Simulation summary

formula	method	remark	result
the reaction AlH2* → AlH* + H* on Mo(110)	harmonic transition-state theory on rev-vdW-DF2	this method missed its lab check on barriers; no saddle, as the path falls straight to the products	log10 of the forward rate constant in s⁻¹ at 200 °C 13.0; log10 of the forward rate constant in s⁻¹ at 300 °C 13.1; log10 of the forward rate constant in s⁻¹ at 400 °C 13.1; log10 of the reverse reaction rate per site in s⁻¹ at unit coverages and 300 °C 11.3
CH$_{2}$NH* → CH$_{2}$* + NH* on Ru(10-11)	harmonic transition-state theory on RPBE//rev-vdW-DF2	-	log10 of the forward rate constant in s⁻¹ at 200 °C 1.4; log10 of the forward rate constant in s⁻¹ at 300 °C 3.6; log10 of the forward rate constant in s⁻¹ at 400 °C 5.1; log10 of the reverse reaction rate per site in s⁻¹ at unit coverages and 300 °C -3.7; log10 of the reactive sticking coefficient at 300 °C -1.6